Crystal; Symmetry; Method; Result
WIr2Zn; P4/mmm; r2SCAN; "Re ε_r at 633 nm wavelength 9.1; imaginary part of the relative permittivity at 633 nm 32"
CoPtSn4; P4/mmm; r2SCAN; "NN Co–Sn separation 2.69 Å; NN Pt–Sn separation 2.78 Å"
TaAt4; C2/m, monoclinic; r2SCAN+rVV10; "principal component of the electric field gradient at the tantalum site -5.54 ×10²¹ V/m²; asymmetry parameter of the electric field gradient at Ta 0.75; size of the Ta NMR quadrupolar coupling C_Q 425 MHz; highest NQR transition frequency for Ta 85.6 MHz"
Ni5Si3; I4cm; r2SCAN; ΔH_f -0.46 eV atom⁻¹
Y12Co5Ga; Immm; r2SCAN; maximum spin moment within an atomic sphere 1.53 Bohr magnetons
TaNpBa2O6; C2/m, monoclinic; r2SCAN shifted to the HSE06 gap; "refractive index in the long-wavelength limit 2.32; ε_∞ 5.40; refractive index at 589 nm 2.38; long-wavelength birefringence 0.196; optical birefringence at 589 nm 0.823; direct absorption onset at α = 1 μm⁻¹ 1.71 eV"
Ba2CuB2O6; C2/m, monoclinic; r2SCAN; m_h* along b 2.8 m0
NiCo; P-3m1, trigonal; r2SCAN; computed bandgap energy 0.00 eV
CrKO2; P6_3/mmc, hexagonal; r2SCAN+U; bulk modulus 128 GPa
K3La2BiS6; C2/m; r2SCAN+rVV10; "C44 26.7 GPa; C55 26.7 GPa; C66 30.0 GPa; C15 -10.1 GPa; C25 9.8 GPa; C35 -0.1 GPa"
Ir5MnTi4; P4/mmm, tetragonal; r2SCAN; "volume-specific absorption cross-section σ_abs/V of a small sphere in H₂O (400–700 nm) 8.2 μm²/μm³; volume-specific absorption cross-section σ_abs/V of a small sphere in H₂O (700–1350 nm) 5.5 μm²/μm³"
Zn4AgLa2Si3; P-4m2, tetragonal; r2SCAN; "Re ε_r at 633 nm wavelength 5.2; imaginary part of the relative permittivity at 633 nm 24"